Simulation summary

Task: estimate the DFT-r2SCAN result for CuTi₅Sb₃ (P6₃/mcm).
Answer: average on-site harmonic force constant for titanium 139 N/m, average on-site harmonic force constant for copper 79 N/m and average on-site harmonic force constant for antimony 171 N/m

Q: What does DFT-r2SCAN give for HoPS (Pnma)?
A: The average on-site harmonic force constant for holmium is 140 N/m, the average on-site harmonic force constant for phosphorus is 153 N/m and the average on-site harmonic force constant for sulfur is 132 N/m.

Task: estimate the r2SCAN+rVV10 result for Ba₃P₄ (Fdd2).
Answer: average on-site harmonic force constant for barium 74 N/m and average on-site harmonic force constant for phosphorus 109 N/m

Q: What does r2SCAN+U give for Ni2PdF8 (C2/m)?
A: The average on-site harmonic force constant for nickel is 209 N/m, the average on-site harmonic force constant for palladium is 729 N/m and the average on-site harmonic force constant for fluorine is 147 N/m.